Computed values

formula & space group & theory & result \\
\hline
Co4Ni4Ir & I4/mmm, #139 & r2SCAN meta-GGA & unscreened plasma energy of the conduction electrons 5.68 eV; plasmonic figure of merit −ε′/ε″ at 633 nm 0.52; αs (opaque sample) 29 %; daylight transmission at 10 nm thickness 18 %; hyperbolic bandwidth 0.00 eV; average interband ε₂ between 800 and 2500 nm 59 \\
La4Mn5Si4O22 & C2/m, #12 & r2SCAN+U & splitting between the top valence band and the next same-spin band 0.25 eV \\
Ba2BiMnTe5 & Cmc2_1, #36 & r2SCAN+rVV10 & minimum manganese–tellurium bond distance d_min 2.64 Å; minimum bismuth–tellurium bond distance d_min 2.95 Å; minimum barium–tellurium bond distance d_min 3.46 Å \\
TlPbFeF6 & P3 & r2SCAN+U shifted to the HSE06 gap & direct optical absorption onset E_onset at 1 μm⁻¹ 3.87 eV; theoretical offset of the absorption onset above the band gap 0.09 eV; direct optical absorption onset E_onset at 10 μm⁻¹ 4.86 eV; direct absorption coefficient at 589 nm 0.00 per μm; maximum theoretical PV efficiency for a 0.5-micrometer-thick absorber (direct absorption only) 0.1 % \\
LiPbNp2O8 & C2/m, #12 & r2SCAN meta-GGA & size of the spin moment per neptunium atom with spin-orbit interaction included 0.39 μ_B; total spin moment M_spin with spin–orbit coupling (SOC) 0.87 μB per formula unit \\
Ba5MnN5 & C2/m, #12 & r2SCAN meta-GGA & effective electron mass m*e (∥ [101]) 4.2 m_0; electron m* (∥ b) 5.5 m_0; electron effective mass along a direction 6° from [10−1] 6.5 m_0 \\
Rh7Pd & Fm-3m, #225 & r2SCAN meta-GGA & ΔHf 0.06 eV/atom \\
Li2BaGeS4 & I-42m, #121 & r2SCAN meta-GGA & ΔHf -1.46 eV/atom \\
MgZr7 & Fm-3m, #225 & r2SCAN meta-GGA & magnesium electric field gradient (Vzz) 0.00 ×10²¹ V/m² \\
La5Os2O12 & C2/m, #12 & r2SCAN meta-GGA & ΔHf -2.88 eV/atom \\
Fe3O2F4 & C2/m, #12 & r2SCAN+U & theoretical band gap Eg 0.83 eV \\
Fe5Pt6Ge & Immm, #71 & r2SCAN meta-GGA & 4p orbital population per Ge atom (occupied states) 3.0; centroid of the occupied Ge 4p PDOS (EF = 0) -5.12 eV \\
La12Sn5S28 & P1, #1 & r2SCAN+rVV10 shifted to the HSE06 gap & refractive index for 589 nm light polarised at an angle of 32° to the a-axis 2.73; refractive index for 589 nm light polarised at an angle of 58° to the a-axis 2.73; n(589 nm) at 59° from c 2.76 \\
KCu2H3Se2O10 & C2/m, #12 & r2SCAN meta-GGA & saturation magnetization 0.11 T \\
HfPd8Sb2 & Immm, #71 & r2SCAN meta-GGA & ε′(633 nm) -1.1; imaginary relative permittivity (2nk) at 633 nm 22 \\
Cs2Pa2S5 & Cmce, #64 & r2SCAN+rVV10 shifted to the HSE06 gap & theoretical offset of the absorption onset above the band gap 0.00 eV; direct optical absorption onset E_onset at 10 μm⁻¹ 0.75 eV; direct absorption coefficient at 589 nm 3.7 per μm; maximum theoretical PV efficiency for a 0.5-micrometer-thick absorber (direct absorption only) 24.3 % \\